| Formula | System | Method | Remark | Result |
|---|---|---|---|---|
| bare W$_2$N(001) crystallizing in the tetragonal β-Mo$_2$N type | ordered monolayer of the amine C18H39N (R-NH2 → RNH2*, R = octadecyl) | rev-vdW-DF2 | this kind of calculation missed its lab check | optimal packing density in terms of energy per molecule, comparing 3.64 and 5.46 3.64 molecules/nm² |
| bare Rh(111) | ordered monolayer of the phosphonic acid C6H7O3P (R-PO(OH)2 → RPO3* + H2, R = phenyl) | BEEF-vdW on rev-vdW-DF2 geometries | this kind of calculation missed its lab check | most favourable monolayer density in terms of energy per molecule (of 3.22, 4.02 and 4.6) 4.02 molecules/nm² |
| bare wurtzite ZnO(10-10) | ordered monolayer of the sulfonic acid C8H18O3S (R-SO3H → RSO3* + H*, R = octyl, H* on a surface anion) | r²SCAN+rVV10 on rev-vdW-DF2 geometries | this kind of calculation missed its lab check | most favourable monolayer density in terms of energy per molecule (of 2.39, 2.98 and 3.98) 2.98 molecules/nm² |
| clean Ag(111) | ordered monolayer of the phosphonic acid C11H26NO3P (R-PO(OH)2 → RPO3H* + ½ H2, R = 11-aminoundecyl) | BEEF-vdW on rev-vdW-DF2 geometries | this kind of calculation missed its lab check | most favourable monolayer density in terms of energy per molecule (of 3.47, 3.97 and 4.63) 3.97 molecules/nm² |
| clean Ni(111) | ordered monolayer of the carboxylic acid C3H6O2 (R-COOH → RCOO* + ½ H2, R = ethyl) | BEEF-vdW on rev-vdW-DF2 geometries | this kind of calculation missed its lab check | most favourable monolayer density in terms of energy per molecule (of 3.85, 4.81 and 5.5) 4.81 molecules/nm² |
| clean Ir(111) | ordered monolayer of the carboxylic acid C13H10O2 (R-COOH → RCOO* + ½ H2, R = biphenyl-4-yl) | BEEF-vdW on rev-vdW-DF2 geometries | this kind of calculation missed its lab check | most favourable monolayer density in terms of energy per molecule (of 3.93, 4.49 and 5.24) 3.93 molecules/nm² |
| clean Nb(110) | ordered monolayer of the thiol C10H5F17S (R-SH → RS* + ½ H2, R = 1H,1H,2H,2H-perfluorodecyl) | rev-vdW-DF2 | this kind of calculation missed its lab check | most favourable monolayer density in terms of energy per molecule (of 2.61, 3.26 and 3.72) 2.61 molecules/nm² |
| bare Ru(0001) | ordered monolayer of the phosphonic acid C10H6F17O3P (R-PO(OH)2 → RPO3H* + ½ H2, R = 1H,1H,2H,2H-perfluorodecyl) | BEEF-vdW on rev-vdW-DF2 geometries | this kind of calculation missed its lab check | most favourable monolayer density in terms of energy per molecule (of 2.27, 2.65 and 3.17) 3.17 molecules/nm² |
| clean Au(111) | ordered monolayer of the amine C12H27N (R-NH2 → RNH2*, R = dodecyl) | r²SCAN+rVV10 on rev-vdW-DF2 geometries | this kind of calculation missed its lab check; without the herringbone reconstruction; at one density or more, not every molecule is bonded to the surface | most favourable monolayer density in terms of energy per molecule (of 3.92, 4.58 and 5.49) 5.49 molecules/nm² |
| bare θ-TaN(0001), ending in Ta | ordered monolayer of the phosphonic acid C4H11O3P (R-PO(OH)2 → RPO3H* + ½ H2, R = butyl) | BEEF-vdW on rev-vdW-DF2 geometries | this kind of calculation missed its lab check; at one density or more, a head's P has sunk onto the metal, so it's no plain phosphonate; at one density or more, a proton has passed between the heads, so the equation gives their average form; at one density or more, a packing that reacted further is lower, so the layer may not last | most favourable monolayer density in terms of energy per molecule (of 3.36, 3.84 and 4.48) 3.84 molecules/nm² |
| unfunctionalized GaN(10-10) | ordered monolayer of the alcohol C4H10O (R-OH → RO* + H*, R = butyl, H* on a surface anion) | optB88-vdW on rev-vdW-DF2 geometries | this kind of calculation missed its lab check | most favourable monolayer density in terms of energy per molecule (of 2.43, 3.04 and 4.06) 3.04 molecules/nm² |
| bare rutile TiO$_2$(110) | ordered monolayer of the thiol C6HF5S (R-SH → RS* + H*, R = pentafluorophenyl, H* on a surface anion) | rev-vdW-DF2 | this kind of calculation missed its lab check; sensitive to the slab's thickness; at one density or more, not every molecule is bonded to the surface; at one density or more, protons moved, so the layer isn't quite the equation's product | most favourable monolayer density in terms of energy per molecule (of 2.09, 2.61 and 3.49) 2.09 molecules/nm² |
| Ge(111), with one H on each top Ge atom | ordered monolayer of the alkene C10H20 (Ge-H* + R-CH=CH2 → Ge-CH2CH2R*, R = octyl) | BEEF-vdW on rev-vdW-DF2 geometries | this kind of calculation missed its lab check | optimal packing density in terms of energy per molecule, comparing 3.61 and 4.81 3.61 molecules/nm² |
| pristine m-HfO$_2$(001) | ordered monolayer of the thiol C6H5F9S (R-SH → RS* + H*, R = 1H,1H,2H,2H-perfluorohexyl, H* on a surface anion) | optB88-vdW on rev-vdW-DF2 geometries | this kind of calculation missed its lab check; at one density or more, includes a rearrangement of the surface | most favourable monolayer density in terms of energy per molecule (of 1.9, 2.53 and 3.79) 1.90 molecules/nm² |
| hydroxylated alpha-Al$_2$O$_3$(1-102), 4.1 terminal OH nm⁻² and 4.1 bridging OH nm⁻² | ordered monolayer of the aminosilane C12H29NSi (O-H* + R-SiMe2(NMe2) → O-SiMe2R* + HNMe2, R = octyl) | rev-vdW-DF2 | this kind of calculation missed its lab check | optimal packing density in terms of energy per molecule, comparing 2.05 and 2.74 2.05 molecules/nm² |
| unfunctionalized AlN(10-10) | ordered monolayer of the thiol C11H22S (R-SH → RS* + H*, R = undec-10-enyl, H* on a surface anion) | BEEF-vdW on rev-vdW-DF2 geometries | this kind of calculation missed its lab check | most favourable monolayer density in terms of energy per molecule (of 2.59, 3.24 and 4.32) 3.24 molecules/nm² |